Calculations on Re on In's site in InAl7N8 (space group Cm) (an ordered alloy) with r2SCAN yield a distance from the Re atom to its nearest neighbour, N (charge +1) of 1.92 Å, a displacement of the Re atom from the lattice site (charge +1) of 0.26 Å, a distance from the Re atom to its nearest neighbour, N (charge 0) of 1.99 Å and a displacement of the Re atom from the lattice site (charge 0) of 0.44 Å.

With RPBE on r2SCAN geometries, we obtain for Ti migration by the interstitial mechanism in IrSi (space group Pnma) (axes b < a < c) (remark: not checked against measurements) a migration barrier (along [010]) of 1.26 eV, a migration barrier (within the (100) plane) of 1.26 eV, a migration barrier (in all three dimensions) of 1.72 eV, a solution energy at the highest saddle (against bulk Ti) of 2.18 eV, an energy of the true interstitial above the lowest form, where it takes a host atom's site of 0.45 eV and a migration barrier as a true interstitial, never resting on a host atom's site of 0.81 eV.

With r2SCAN, we obtain for the silicon dangling-bond defect with one germanium, one oxygen and one silicon neighbor close to the interface of SiO2 on Si0.5Ge0.5(001) strained to the silicon lattice constant (0.7 Å into the Si0.5Ge0.5 from interface 2, total charge 0, reaction: Si-H + H2O → Si-OH + H2) (remark: one path at one site in one model; an end point may not be fully relaxed; not checked against measurements) a forward barrier of 1.52 eV, a reverse barrier of 1.44 eV and a reaction energy (final less initial state) of 0.08 eV.

Calculations on the band of the rock of CH3 bonded to O (4 modes per cell) at the reacting site after the step O-Hf(OMe)3* → O-HfH(OMe)2* + H2C=O (earlier: Hf(OMe)4 monomer binds at O-H and loses OMe as MeOH) on α-cristobalite SiO2(101) with 4.9 single silanols per nm² (1.6 nm² cell) with rev-vdW-DF2 (remark: not checked against measurements; the product may have lower forms) yield an infrared intensity (per cell, field normal to the surface) of 1.1 km/mol.

With r2SCAN+rVV10, we obtain for AlN with dual cation substitution by Mg (16.7%) and Zr (16.7%) in the layered-hexagonal (h-BN-type) phase, layers held planar (clamped to the wurtzite phase's (0001) plane at -3% biaxial strain, one quasi-random Al32Mg8Zr8N48 cell) a mean Bader charge of Al of 2.51 e, a mean Bader charge of Mg of 1.69 e, a mean Bader charge of Zr of 2.28 e and a mean Bader charge of N of -2.34 e.

Calculations on a complex of Nb incorporated on the Hf sublattice and a H interstitial defect in baddeleyite-type HfO2 (charge +1, spin 1/2, about C1 symmetry, nucleus: Hf with 7 O at 2.04 to 2.24 Å, 3.38 Å from the atom with the most spin) with r2SCAN on HSE06 geometries (remark: hardly checked against measurements for such a metal; the isotropic part lacks core polarization) yield an isotropic ¹⁷⁷Hf hyperfine coupling a of 18.7 MHz and an axial ¹⁷⁷Hf hyperfine coupling b (A∥ = a + 2b) of -0.46 MHz.

With r2SCAN with half a core hole, we obtain for a random O atom in amorphous In-Zn oxide (In:Zn = 1:2) (defect-free) (remark: such values missed their lab check; a learned potential made the glass) a scatter (1σ) of the centroid of the O K-edge absorption (over 56 sites) of 0.26 eV, a centroid of the O K-edge absorption (over 528 to 548 eV, with 1 eV broadening, calibrated to ZnO's measured peak, mean over the 4 sites where it's bonded to 2 In and 1 Zn) of 538.26 eV, a centroid of the O K-edge absorption (over 528 to 548 eV, with 1 eV broadening, calibrated to ZnO's measured peak, mean over the 17 sites where it's bonded to 2 In and 2 Zn) of 538.62 eV, a centroid of the O K-edge absorption (over 528 to 548 eV, with 1 eV broadening, calibrated to ZnO's measured peak, mean over the 6 sites where it's bonded to 3 In and 1 Zn) of 538.52 eV, a centroid of the O K-edge absorption (over 528 to 548 eV, with 1 eV broadening, calibrated to ZnO's measured peak, mean over the 19 sites where it's bonded to 1 In and 3 Zn) of 538.57 eV and a centroid of the O K-edge absorption (over 528 to 548 eV, with 1 eV broadening, calibrated to ZnO's measured peak, mean over the 3 sites where it's bonded to 4 Zn) of 538.80 eV.

With rev-vdW-DF2, we obtain for subsurface interstitial O under the Mo/Si-terminated tetragonal MoSi2(110) surface (1.9 O atoms/nm², most stable site up to 2.15 Å deep) (remark: this method missed its lab check on pure metals; a host atom moved far off its site) an absorption energy (O taken from gaseous H2O minus H2, negative if exothermic) of 1.11 eV and an energy relative to O on the surface of 2.15 eV.

With r2SCAN, we obtain for a complex of Al incorporated on the Ge sublattice and Si incorporated on the Ge sublattice in quartz-type GeO2 (charge -1, C1 symmetry, local vibrational mode: the 8th highest of 11, in a phonon gap) a share of the mode's kinetic energy (on an O 1.64 Å from the defect's Si, the higher in share of 2 such) of 0.22, a share of the mode's kinetic energy (on an O 1.64 Å from the defect's Si, the lower in share of 2 such) of 0.18, a share of the mode's kinetic energy (on the defect's Si) of 0.15, a share of the mode's kinetic energy (on an O 1.59 Å from the defect's Si) of 0.11, a share of the mode's kinetic energy (on the defect's Al) of 0.06 and a share of the mode's kinetic energy (on an O 1.75 Å from the defect's Al, the higher in share of 2 such) of 0.06.

With r2SCAN, we obtain for a Zn atom (bonded to 4 O; 3.75 Å from the defect) at an O vacancy holding two H (charge 0; as two H on metals; the missing O was bonded to 4 In; nearest metals In at 2.1 Å, In at 2.3 Å, In at 2.4 Å, In at 2.8 Å and Zn at 3.7 Å) in amorphous In-Zn oxide (In:Zn = 2:1) (remark: such values missed their lab check; a learned potential made the glass) a quadrupole coupling C_Q of ⁶⁷Zn of 18.9 MHz and a field-gradient asymmetry η of 0.33.

Calculations on a free-standing (01-11) nanofilm (thickness 1.17 nm) of NTa2 (space group P-3m1) (15 atomic layers, both faces Ta-terminated and cut 0.18 Å above the next N layer) with PBEsol on rescaled r2SCAN geometries (remark: this method missed its lab check on elements' work functions) yield a work function of 3.86 eV.

With r2SCAN+rVV10, we obtain for the reaction Bi (adatom) + Si (top layer) → Bi (top layer) + Si (adatom) (an adatom's exchange into the top layer) on clean Si0.75Ge0.25(001)-2×1, strained to the lattice of Si (−1.0%) (2.36 nm² cell) (remark: not checked against measurements; one random arrangement of the alloy) an activation barrier of 1.32 eV and a reverse barrier of 1.39 eV.